DFT results

gaseous MoFCl4⁺, singlet, cation of: tetrachlorofluoromolybdenum by ωB97X-D3(BJ) => largest Cl-Mo-F angle 180 degrees